Calculated properties

Nb2HfN (#129), (100) facet, 9.7 Å film by hybrid DFT (HSE06) => N(E) within ~0.2 eV of EF 0.556 states/eV per atom
Hf4C3 (#166) by hybrid DFT (HSE06) => N(E) within ~0.2 eV of EF 0.335 states/eV per atom
In3Ti2Hf3 (#193), (11-20) facet, 8.2 Å film by hybrid DFT (HSE06) => N(E) within ~0.2 eV of EF 0.946 states/eV per atom
Al2NiRu2 (#107), (110) facet, 8.3 Å film by WC => N(E) within ~0.2 eV of EF 0.997 states/eV per atom
Y2BaO2 (#139) by DFT (PBEsol) => N(E) within ~0.2 eV of EF 0.660 states/eV per atom, Hill shear modulus 18.32 GPa, Hill-averaged Young's modulus 46.70 GPa, C11 84.86 GPa, C12 11.80 GPa, C13 17.78 GPa
Pt2La2Ca (#127), (100) facet, 11.9 Å film by r2SCAN+SOC => N(E) within ~0.2 eV of EF 0.847 states/eV per atom
Ru3Nb2Ti (#164) by rev-vdW-DF2 => N(E) within ~0.2 eV of EF 1.363 states/eV per atom
CuHf2Ge (#11), (010) facet, 3.7 Å film by r2SCAN+D3(BJ)-ATM => N(E) within ~0.2 eV of EF 1.131 states/eV per atom